Simulation summary

Compound & System & Functional & Remark & Stable charge state q at E$_{F}$ = E$_{V}$ (amorphous Al$_{2}$O$_{3}$) [e] & Equilibrium charge state at E$_{F}$ = E$_{C}$ in a-Al$_{2}$O$_{3}$ [e] \\
\hline
an O vacancy with added 2 F near the interface of amorphous Al2O3 on amorphous SiO2 & 1.7 Å into the amorphous SiO2 from interface 1 & DFT (r2SCAN) & one site in one model; shallow levels aren't counted; includes a wider rearrangement of the stack & 1 & 0.00 \\